Simulation summary

| Compound | Case | Theory | Average effective coordination number of N | Mean bond length around N [Å] |
|---|---|---|---|---|
| wz-AlN:Mg,Hf with 8.33% Mg and 8.33% Hf as percentages of all cation sites | (0001) thin film under +3% biaxial strain, one quasirandom Al<sub>40</sub>Mg<sub>4</sub>Hf<sub>4</sub>N<sub>48</sub> supercell | r2SCAN+rVV10 | 3.9 | 1.940 |
| wurtzite AlN with Mg on 16.7% of the cation sites and Si on 16.7% of the cation sites | (0001) film at -3% biaxial strain, one quasi-random Al32Mg8Si8N48 cell | r2SCAN+rVV10 | 3.7 | 1.845 |
| wz-AlN:Ca,Zr with 16.7% Ca and 16.7% Zr as percentages of all cation sites | (0001) thin film under +3% biaxial strain, one quasirandom Al<sub>32</sub>Ca<sub>8</sub>Zr<sub>8</sub>N<sub>48</sub> supercell | r2SCAN+rVV10 | 3.5 | 1.972 |
| calcium and titanium co-doped zinc blende AlN, 25 at.% Ca and 25 at.% Ti on the cation sublattice | zero external stress, random alloy modelled by one Al<sub>24</sub>Ca<sub>12</sub>Ti<sub>12</sub>N<sub>48</sub> SQS | r2SCAN+rVV10 | 3.3 | 1.938 |
| wurtzite Al0.67Sc0.33N with Ga on 8.33% of the cation sites | (0001) film at -2% biaxial strain, one quasi-random Al28Sc16Ga4N48 cell | r2SCAN+rVV10 | 3.8 | 1.936 |
| tetragonal (P42/nmc) Hf0.5Zr0.5O2 with N on 6.25% of the anion sites and compensating vacancies on 3.12% of the O sites | stress-free, one quasi-random Hf16Zr16O58N4 cell | r2SCAN+rVV10 | 3.9 | 2.171 |
| wz-AlN:Mg,Zr with 16.7% Mg and 16.7% Zr as percentages of all cation sites | zero external stress, random alloy modelled by one Al<sub>32</sub>Mg<sub>8</sub>Zr<sub>8</sub>N<sub>48</sub> SQS | r2SCAN+rVV10 | 3.8 | 1.943 |
| wz-AlN:Zn,W with 12.5% Zn and 4.17% W as percentages of all cation sites | zero external stress, random alloy modelled by one Al<sub>40</sub>Zn<sub>6</sub>W<sub>2</sub>N<sub>48</sub> SQS | r2SCAN+rVV10 | 3.9 | 1.899 |
| wurtzite AlN with Mg and Zr substituting for 12.5% and 12.5% of all cations, respectively, and occupying entire [0001] cation columns | σ = 0, Al<sub>36</sub>Mg<sub>6</sub>Zr<sub>6</sub>N<sub>48</sub> supercell | r2SCAN+rVV10 | 3.8 | 1.928 |
| zincblende Al<sub>0.67</sub>Sc<sub>0.33</sub>N with 2.08% B cation substitution | zero external stress, random alloy modelled by one Al<sub>31</sub>Sc<sub>16</sub>BN<sub>48</sub> SQS | r2SCAN+rVV10 | 3.7 | 1.934 |
| nonpolar orthorhombic Pbcn polymorph of HfO<sub>2</sub> in which V occupies 6.25% of the metal positions and N occupies 3.12% of the anion positions | zero external stress, random alloy modelled by one Hf<sub>30</sub>V<sub>2</sub>O<sub>62</sub>N<sub>2</sub> SQS | r2SCAN+rVV10 | 1.0 | 1.662 |
| boron and yttrium co-doped zinc blende AlN, 16.7 at.% B and 16.7 at.% Y on the cation sublattice | zero external stress, random alloy modelled by one Al<sub>32</sub>B<sub>8</sub>Y<sub>8</sub>N<sub>48</sub> SQS | r2SCAN+rVV10 | 2.7 | 1.758 |
| rock salt-type AlN:Zn,W (6.25% Zn, 2.08% W, relative to all cations) | zero external stress, random alloy modelled by one Al<sub>44</sub>Zn<sub>3</sub>WN<sub>48</sub> SQS | r2SCAN+rVV10 | 5.9 | 2.028 |
| rock salt-type GaN:Zn,Ta (4.17% Zn, 2.08% Ta, relative to all cations) | zero external stress, random alloy modelled by one Ga<sub>45</sub>Zn<sub>2</sub>TaN<sub>48</sub> SQS | r2SCAN+rVV10 | 5.9 | 2.108 |
| rock salt-type AlN:Be,Hf (16.7% Be, 16.7% Hf, relative to all cations) | zero external stress, random alloy modelled by one Al<sub>32</sub>Be<sub>8</sub>Hf<sub>8</sub>N<sub>48</sub> SQS | r2SCAN+rVV10 | 5.0 | 2.002 |
| zinc blende AlN with Mg on 16.7% of the cation sites and Hf on 16.7% of the cation sites | stress-free, one quasi-random Al32Mg8Hf8N48 cell | r2SCAN+rVV10 | 3.8 | 1.943 |